DFT results

We ran ωB97M-V//r²SCAN+rVV10 on the reaction Sc* + 3 F* + 3 CH3OH(g) → Sc vacancy + Sc(OCH3)3(g) + 3 HF(g) at a top Sc atom (originally bonded to 6 F) on ScF3(100) at its sixfold site (1.62 nm² cell) (remark: r2SCAN+rVV10 missed its lab check on which materials etch; includes a rearrangement of the surface; the vacancy's form may be peculiar to r2SCAN+rVV10) and found that its overall reaction energy per removed atom is 6.18 eV.
When the etch reaction MnCl2(s) + dmpe(g) → MnCl2(dmpe)(g) (dmpe = 1,2-bis(dimethylphosphino)ethane) of bulk crystalline MnCl$_{2}$ [R-3m] is calculated with HSE06-D3(BJ)//r²SCAN+rVV10 (remark: only r2SCAN+rVV10 has a lab check's verdict), the overall reaction energy per removed atom is 0.48 eV.
When the reaction Cu* + HCl(g) + 2 PMe3(g) → Cu vacancy holding 1 H + CuCl(PMe3)2(g) at a top Cu atom (originally bonded to 1 O) on clean Cu$_{2}$O(111) slab (1.24 nm² surface cell) is calculated with r²SCAN+rVV10 (remark: not checked against measurements; its electronic state is in doubt), the overall reaction energy per removed atom is -1.93 eV.
We ran rev-vdW-DF2//r²SCAN+rVV10 on the reaction Cu* + Cl* + 2 NMe3(g) → Cu vacancy + CuCl(NMe3)2(g) at a top Cu atom (originally bonded to 3 Cl) on (110) surface of CuCl (1.60 nm² surface cell) (remark: not checked against measurements; the whole slab distorted, so it may not be the real surface) and found that its overall reaction energy per removed atom is 0.37 eV.
We ran RPBE//r²SCAN+rVV10 on the reaction Mg* + 2 F* + H2O(g) → Mg vacancy + MgF(OH)(g) + HF(g) at a top Mg atom (originally bonded to 5 F) on (110) surface of MgF$_{2}$ (1.58 nm² surface cell) (remark: r2SCAN+rVV10 missed its lab check on which materials etch) and found that its overall reaction energy per removed atom is 5.07 eV.
We ran HSE06-D3(BJ)//r²SCAN+rVV10 on the reaction Hf* + 4 F* + 2 H2(g) → Hf vacancy + HfH2F2(g) + 2 HF(g) at a top Hf atom (originally bonded to 6 F) on amorphous HfOF$_{2}$ (1.39 nm² surface cell) (remark: r2SCAN+rVV10 missed its lab check on which materials etch; one site of one small amorphous model) and found that its overall reaction energy per removed atom is 6.65 eV.
When the reaction Zr* + 4 F* + 4 Hhfac(g) → Zr vacancy + Zr(hfac)4(g) + 4 HF(g) at a top Zr atom (originally bonded to 6 F; already out on the surface, 6.4 Å from its lattice site) on F-covered monoclinic ZrO$_{2}$($\bar{1}$11), 18.0 F atoms/nm² (1.33 nm² supercell with the surface rebuilt) is calculated with HSE06-D3(BJ)//r²SCAN+rVV10 (remark: r2SCAN+rVV10 missed its lab check on which materials etch; the last uptake includes an O atom's return to its site; the surface has many rebuilt forms, and lower ones may exist; the surface is metastable, as it has a lower form), the overall reaction energy per removed atom is 2.05 eV.
We ran r²SCAN+rVV10 on the reaction Pb* + 2 F* + pyridine(g) → Pb vacancy + PbF2(py)(g) (py = pyridine) at a top Pb atom (originally bonded to 7 F) on beta-PbF$_{2}$ (111) (1.35 nm² surface cell) (remark: not checked against measurements; the vacancy's form may be peculiar to r2SCAN+rVV10) and found that its overall reaction energy per removed atom is 1.85 eV.